First-principles data

DFT-PBEsol gives Zr incorporated on the Ni sublattice (Zr_{Ni}) in B2 nickel monoaluminide (remark: not checked against measurements) a principal value of the isotropic elastic dipole tensor, P (positive = expansive) of 17.6 eV.
detailed balance with unit sticking on optB88-vdW//rev-vdW-DF2 predicts that AlH2(Me-amd) on Al/Ir-terminated IrAl(110) (Me-amd: N,N'-dimethylacetamidinate) (remark: the same calculation in rev-vdW-DF2 missed its lab check on binding energies; a bond is so stretched that an adsorbate may be little more than its pieces) has a common logarithm of the desorption rate coefficient k_des in s⁻¹ at 200 °C of -21.5, a common logarithm of the desorption rate coefficient k_des in s⁻¹ at 300 °C of -14.7 and a common logarithm of the desorption rate coefficient k_des in s⁻¹ at 400 °C of -10.0.
DFT-r2SCAN predicts that molybdenum disilicide (MoSi2) (I4/mmm, no. 139) (C11b-type, [101] tensile loading, transverse and shear stresses relaxed) (remark: past the first instability in r2SCAN) has a true stress σ at a tensile strain of 12.5% of 36.6 GPa, a true stress σ at a tensile strain of 15% of 37.5 GPa and a true stress σ at a tensile strain of 17.5% of 36.6 GPa.
B3LYP-D4/C-PCM predicts that the aqueous cleavage of the B-O bond of [B(OH)F2-OSiH3]⁻ (a cluster model of borosilicate glass) by HF with H3O⁺ (3 further explicit waters, etchant at 1 mol/L, its parts already together, dissociative path) (remark: this method missed its lab check) has a ΔG(lower → upper point) at T = 25 °C using the barrier-determining pair from ωB97M-V of 46.7 kJ/mol.
r2SCAN+rVV10 predicts that a structurally rearranged, initially clean (001) face of monoclinic HfO2 with 5.7 oxygen atoms per square nanometer each replaced by 2 F (1.05 nm² surface cell) (remark: from a provisional projection) has a mean F-Hf ICOHP for added F bonded to 2 Hf of -4.23 eV and a ⟨ICOBI⟩(F–Hf), added F, CN_Hf = 2 of 0.43.
DD-PBE0 on r2SCAN geometries gives amorphous AlN with one added La atom (+1 charge state, average over supercells) (remark: not checked against measurements; a learned potential made the glass; a lower path may be missing) a migration energy barrier to a distance of 10 Å, referenced to the lowest site of 4.84 eV.
transition-state theory on ωB97M-V//PBE0-D3(BJ) gives the gas-phase reaction RuBr3 + SiH4 → RuHBr2 + SiH3Br (remark: not checked against measurements; oxidative addition wasn't searched) a log10 of the pseudo-first-order rate coefficient (s⁻¹) at 200 °C under 100 Pa of the co-reactant of 1.9, a log10 of the pseudo-first-order rate coefficient (s⁻¹) at 300 °C under 100 Pa of the co-reactant of 2.1 and a log10 of the pseudo-first-order rate coefficient (s⁻¹) at 400 °C under 100 Pa of the co-reactant of 2.2.
transition-state theory on r2SCAN+rVV10 gives the reaction InMe3 → InMe2* + Me* (InMe3 = trimethylindium) at a full inhibitor layer of aniline (bound by aniline → C6H6N* + ½ H2; 2.6 per nm²), less one molecule per cell, on clean molybdenum (110) surface (cell footprint 1.54 nm², gas pressure set to 10 Pa) (remark: not checked against measurements; an upper limit; with estimated vibrations) a log10 of the reaction probability per surface collision at 250 °C of 0.0.
ωB97M-V//r2SCAN+rVV10 predicts that the reaction O-H* + Hf(MeCp)2Me(OMe) → O-Hf(MeCp)2Me* + MeOH (Hf(MeCp)2Me(OMe) = methoxo(methyl)bis(methylcyclopentadienyl)hafnium) on amorphous Ta2O5 with 4.7 OH per nm² (1.27 nm² cell) (remark: not checked against measurements; one patch of a glass that a learned potential made; the slab has a lower form) has a reaction energy from the separated reactants to the adsorbed products of -1.52 eV, a reaction energy to the fully separated products, referenced to the separated reactants of -1.34 eV and an energy of desorption of the volatile product of 0.18 eV.
HSE06 on r2SCAN geometries predicts that an H atom (neighbours Zn at 1.74 Å (which has 4 O), In at 1.98 Å (5 O), Zn at 2.10 Å (4 O); nearest O at 2.43 and 2.51 Å) at interstitial H (charge -1; as H on metal; nearest metals Zn at 1.7 Å, In at 2.0 Å, Zn at 2.1 Å, Ga at 2.7 Å and Ga at 3.4 Å) in amorphous InGaZnO4 (cooled at 270 K/ps) (remark: such values missed their lab check, which had only other elements; a learned potential made the glass; usually not the lowest form at this charge; the sign means little, as η is near 1) has a nuclear quadrupole coupling constant C_Q of ²H of -0.036 MHz and a quadrupolar asymmetry of 0.98.
DFT-r2SCAN predicts that B on Si's site next to Te on Si's site in diamond cubic Si (Fd-3m) (charge 0, Cs but nearly C3v symmetry, atom: the defect's B, with 3 Si and 1 Te as neighbours) (remark: a nearby empty level may soften the modes too much) has an Einstein wavenumber ν̃_E in the stiffest direction with the remaining atoms held fixed of 594 cm^-1, an Einstein wavenumber along the intermediate principal axis (all other atoms fixed) of 581 cm^-1 and a lowest vibrational wavenumber from the single-atom partial Hessian (all other atoms frozen) of 371 cm^-1.
r2SCAN+rVV10//rev-vdW-DF2 predicts that SiHOC(CH3)(CHC(CH3)(O)) adsorbed on the Rh (211) facet (remark: the same calculation in rev-vdW-DF2 missed its lab check; a bond is so stretched that an adsorbate may be little more than its pieces; some starts fell apart, so it may be short-lived; the slab's lower magnetic state isn't used) has a formation energy w.r.t. CH4(g) + H2O(g) + SiH4(g) + H2(g) of 1.40 eV.
r2SCAN on r2SCAN+rVV10 geometries predicts that a surface Si atom (bonded to 3 Ge, and to Cl of the adsorbate; 0.5 Å below the adsorbate-free surface's top heavy atom) beside reacted SiHCl3 (split into Cl2HSi (on Ge) and Cl (on Si)) on bare Si0.5Ge0.5(100), with buckled dimers (p(2×2)) (coverage 0.82 per nm²) (remark: one random arrangement of the alloy; other products may be lower) has a Si Bader charge (ground state) of 0.93 e and a Bader charge of Si with the core hole (hole charge included) of 0.11 e.
DFT-r2SCAN gives C at the Cu(111)/Ta2N(0001) coincidence interface (trigonal Ta2N, Ta-terminated) (one solute atom per 0.72 nm², with Ta2N strained -1.2% and -1.2% to fit a 13:9 surface-cell match at 13.9° rotation) (remark: not checked against measurements; an idealized interface, with no sites tried inside the Ta2N; the conductor would break within itself first) an E_seg^FS, interstitial solute from bulk Cu to the Ta2N fracture surface (negative = bound) of -2.81 eV.
PBE0-D3(BJ) on r2SCAN+rVV10 geometries predicts that the reaction Si-Si + HF → Si-F + H-Si of one molecule with one Si-Si bond in a-SiC:H (42 at.% H, Si40C44H60) (at one 2.47 Å bond selected for low transition-state energy, attacked Si coordinated by 3 C and 1 Si, leaving Si by 3 C and 1 Si, its other bonds at 101°, 110° and 119° to the breaking bond) (remark: the glass is a bond-switching model) has a calculated Γ-point band gap of the cell before the molecule is introduced of 4.67 eV, a calculated supercell band gap at Γ with the unreacted molecule nearby of 4.67 eV, a calculated transition-state band gap at Γ of 4.71 eV and a calculated band gap E_g of the simulation cell (Γ point, product) of 4.75 eV.
DFT-PBEsol predicts that perovskite-structured CaZrO3 (pseudomorphic (001) layer, equibiaxial strain +2%, crystal symmetry P21/m, pseudocubic axis convention a ≤ b) (remark: the same calculation in PBEsol on the r2SCAN+rVV10 structure missed its lab check) has an optical relative permittivity parallel to a of 4.71, an ε_∞ along b of 4.65 and an electronic (ion-clamped) permittivity along c of 4.69.
DFT-HSE06 gives substitutional Sn on the Ga site plus added F near the a-SiO2/a-InGaZnO4 heterointerface (interface model 2) (a-InGaZnO4 side of interface 1, d = 2.5 Å) (remark: one site in one model; one charge is only metastable; includes a wider rearrangement of the stack; this method missed its lab check) a defect level (+1/0) above E_V of a-InGaZnO4 of -1.85 eV.
harmonic transition-state theory on optB88-vdW//rev-vdW-DF2 gives the reaction Ru(EtCp)(dmpd)* + H* → Ru(EtCp)* + Hdmpd* on Ru(0001) (Hdmpd: 2,4-dimethyl-1,3-pentadiene, dmpd: 2,4-dimethylpentadienyl) (remark: the same calculation in rev-vdW-DF2 missed its lab check on barriers; an adsorbed state has a lower form, perhaps behind a barrier; the path may rise further; only an estimate, as no saddle converged) a common logarithm of the rate constant of the forward reaction in s⁻¹ per site, at 200 °C and unit coverages of 1.3, a common logarithm of the rate constant of the forward reaction in s⁻¹ per site, at 300 °C and unit coverages of 3.2 and a common logarithm of the rate constant of the forward reaction in s⁻¹ per site, at 400 °C and unit coverages of 4.5.
DFT-PBEsol gives Au self-diffusion in bulk fcc Au (remark: the same calculation in r2SCAN missed its lab check) a formation energy of an Au vacancy, E_f^vac of 0.62 eV and an Au self-interstitial atom formation energy of 3.86 eV.
r2SCAN+rVV10//rev-vdW-DF2 predicts that decomposition of adsorbed OCCHCO to adsorbed CHCO and adsorbed CO on the Co(0001) surface (remark: not checked against measurements) has a ΔE_rxn (species adsorbed separately) of -0.72 eV.
RPBE//rev-vdW-DF2 predicts that dissociation of adsorbed SiClF3 into SiF3* and Cl* on Si-terminated NiSi2(111) has a transition-state energy referenced to the vapor-phase reactant of 1.14 eV.
scalar-relativistic r2SCAN predicts that an isolated pair of neutral Cu and Tc atoms (lowest electronic state found, classical scattering by the repulsive part of the potential, Tc striking Cu at rest, by laboratory energy) (remark: not checked against measurements) has a nuclear stopping cross-section S_n(E) at E = 254 eV of 472 eV Å², a nuclear stopping cross-section S_n(E) at E = 762 eV of 896 eV Å², a nuclear stopping cross-section S_n(E) at E = 2541 eV of 1680 eV Å² and a nuclear stopping cross-section S_n(E) at E = 7622 eV of 2750 eV Å².
B2GP-PLYP-D3(BJ)//ωB97X-D3(BJ) predicts that gaseous Nb(OH)3 (name: trihydroxoniobium) (remark: not checked against measurements; spin-contaminated) has a vertical detachment energy of the anion of 0.60 eV.
rev-vdW-DF2 gives H2 adsorbed on Cu(111) an adsorption-induced change in zero-point energy of 0.02 eV, a net Bader charge of the adsorbate of -0.01 e, an adsorption-induced work function change at a coverage of one adsorbate per 0.9 nm² of -0.03 eV and a top harmonic vibrational frequency of the adsorbed species of 4266 cm^-1.